Computed values

Compound	Symmetry	Case	observed	Theory	Result
orthorhombic ordered Na0.25Cs0.75H	Pmmm	-	-	DFT (r2SCAN)	ΔEf -0.2 eV per atom
RbCl	Pm-3m	-1% biaxial strain in the (110) plane	unstrained RbCl (phase not stated): electronic permittivity = 2.2 (from n squared)	DFT-PBEsol	lowest zone-centre optic mode frequency (negative when imaginary) 99.93 cm^-1; mean clamped-ion dielectric constant 2.770
tiemannite (mercury selenide)	-	external pressure of 1 GPa	HgSe (F-43m) at ambient pressure: band gap = 0.0 eV (zero-gap material)	PBE+D3	theoretical energy gap 0.0 eV
trigonal Al4TeSeS2	P3m1	external pressure of 6 GPa	-	r²SCAN+D3(BJ)	volume 22 Å³/atom
CdHg4Te5	R3m	-	Hg0.8Cd0.2Te (alloy, F-43m): band gap = 0.16 eV (298 K, optical absorption)	rVV10	theoretical energy gap 0.0 eV
monoclinic ordered Hf0.5Ti0.5O2	C2/m	+3% (001) biaxial strain	-	DFT-PBEsol	CBM effective mass 2.50 m_0
tetragonal KLaTi2O6	P4/mmm	-1.2% (001) biaxial strain	-	DFT-PBEsol	ε(0) 194
orthorhombic Mg2Cu	Fddd	uniaxial strain ∥ [010]: +1%	-	DFT-PBEsol	near-Fermi-level density of states (DOS, window half-width ≈ 0.4 eV) 0.340 states/eV per atom; ΔE vs. the undeformed cell 0.426 meV per atom; uniaxial stress (tension positive) 0.851 GPa